First-principles data

amorphous InGaZnO<sub>4</sub>, Zn atom (neighbours O at 1.96, 2.00 and 2.03 Å; H at 1.57 Å; nearest metal Zn at 2.72 Å; 1.57 Å from the defect) at an O vacancy holding one H (charge +1; as H on metal; the missing O was bonded to 1 In, 1 Ga and 2 Zn; nearest metals Ga at 2.0 Å, Zn at 2.2 Å, Zn at 2.4 Å, In at 3.0 Å and Ga at 3.1 Å) / r2SCAN ΔSCF (remark: not checked against measurements; a learned potential made the glass; without the cell's charged background, about 0.2 eV higher per unit of positive charge) / ΔE<sub>B</sub>(Zn 2p) with respect to the pristine-film Zn average: 0.10 eV
amorphous HfO<sub>2</sub> film on amorphous In<sub>3</sub>GaZn<sub>2</sub>O<sub>8</sub>, Zn atom (bonded to 4 O at 1.91 to 2.05 Å; 2.4 Å into the amorphous In3GaZn2O8 from the interface) in a stack / HSE06 ΔSCF (remark: atoms' shifts narrowly missed their lab check; one small model of the interface) / Zn 2p binding energy shift relative to the average inside the amorphous In<sub>3</sub>GaZn<sub>2</sub>O<sub>8</sub>: -0.40 eV
amorphous indium zinc oxide with an atomic In:Zn ratio of 1:3, Zn atom (neighbours O at 1.91, 1.94, 2.05 and 2.07 Å; nearest metal Zn at 2.86 Å; 2.52 Å from the defect) at interstitial H (charge +1; as a hydroxyl; nearest metals Zn at 2.5 Å, Zn at 2.5 Å, Zn at 2.5 Å, Zn at 2.6 Å and Zn at 2.7 Å) / r2SCAN ΔSCF (remark: not checked against measurements; a learned potential made the glass; without the cell's charged background, about 0.2 eV higher per unit of positive charge) / ΔE<sub>B</sub>(Zn 2p) with respect to the pristine-film Zn average: -0.13 eV
wurtzite ZnO, V<sub>O</sub>, charge 0, atom: Zn with 3 O at 2.00 Å, 1.7 Å from the defect / r2SCAN ΔSCF (remark: such values missed their lab check, which had only other elements) / Zn 2p core-level shift relative to the perfect crystal: 0.42 eV / initial-state contribution to the Zn 2p core-level shift relative to the perfect crystal: 1.03 eV / final-state term of the Zn 2p CLS (referenced to the defect-free bulk): -0.61 eV